DFT results

1. BaV$_{2}$As$_{2}$ (barium vanadium arsenide) in I4/mmm: DFT-r2SCAN Ba 5p orbital occupancy per atom 6.0, mean energy of the filled barium 5p states measured from the Fermi level -13.93 eV, V 3d orbital occupancy per atom 3.9, mean energy of the filled vanadium 3d states measured from the Fermi level -1.58 eV, As 4s orbital occupancy per atom 1.7, mean energy of the filled arsenic 4s states measured from the Fermi level -11.03 eV